Computed values

Task: estimate the r2SCAN+rVV10 result for Cl3 I1 in P-1.
Answer: elastic constant C44 8.7 GPa, elastic constant C55 9.7 GPa, elastic constant C66 10.5 GPa, elastic constant C14 1.0 GPa, elastic constant C15 5.0 GPa and elastic constant C16 3.4 GPa

Q: What does DFT (r2SCAN) give for Cu1 Ir2 Sn4 in R-3m?
A: The elastic constant C11 is 157 GPa, the elastic constant C12 is 99.6 GPa, the elastic constant C13 is 80.9 GPa, the elastic constant C33 is 207 GPa, the elastic constant C44 is 45.1 GPa and the elastic constant C14 is -0.7 GPa.

Task: estimate the DFT (r2SCAN) result for B2 Ca2 O6 Zn1 in C2/m.
Answer: elastic constant C46 19.0 GPa

Q: What does r2SCAN+U give for Cr3 Mn3 O16 W2 in P1?
A: The elastic constant C24 is 2.0 GPa, the elastic constant C25 is 4.1 GPa, the elastic constant C26 is -8.5 GPa, the elastic constant C34 is 1.3 GPa, the elastic constant C35 is 0.2 GPa and the elastic constant C36 is -1.0 GPa.

Q: What does DFT (r2SCAN) give for Au6 Y1 Zr1 in Pmm2?
A: The elastic constant C11 is 213 GPa, the elastic constant C12 is 96.1 GPa, the elastic constant C13 is 98.9 GPa, the elastic constant C22 is 161 GPa, the elastic constant C23 is 117 GPa and the elastic constant C33 is 219 GPa.

Task: estimate the DFT (r2SCAN) result for Y6SeO12 in R-3.
Answer: elastic constant C15 2.6 GPa

Q: What does DFT (r2SCAN) give for Au4 Pd5 in C2/m?
A: The elastic constant C46 is 1.8 GPa.

Task: estimate the r2SCAN+U+rVV10 result for high-temperature monoclinic CrI3.
Answer: elastic constant C11 47.9 GPa, elastic constant C12 11.1 GPa, elastic constant C13 5.7 GPa, elastic constant C22 48.6 GPa, elastic constant C23 5.6 GPa and elastic constant C33 25.1 GPa

Q: What does DFT (r2SCAN) give for Zn2 Zr13 in P-1?
A: The elastic constant C11 is 148 GPa, the elastic constant C12 is 61.9 GPa, the elastic constant C13 is 79.9 GPa, the elastic constant C22 is 151 GPa, the elastic constant C23 is 69.8 GPa and the elastic constant C33 is 148 GPa.

Task: estimate the DFT (r2SCAN) result for Cd1 Cu2 Ge1 Se4 in Pc.
Answer: elastic constant C11 120 GPa, elastic constant C12 40.7 GPa, elastic constant C13 37.2 GPa, elastic constant C22 97.2 GPa, elastic constant C23 48.6 GPa and elastic constant C33 93.8 GPa

Task: estimate the DFT (r2SCAN) result for Ba2 Pd1 Pt1 Sr6 in Fm-3m.
Answer: elastic constant C11 37.6 GPa, elastic constant C12 11.3 GPa and elastic constant C44 10.1 GPa

Task: estimate the DFT (r2SCAN) result for Ni5Zn2Si in I4/mmm.
Answer: elastic constant C11 281 GPa, elastic constant C12 120 GPa, elastic constant C13 180 GPa, elastic constant C33 236 GPa, elastic constant C44 122 GPa and elastic constant C66 86.9 GPa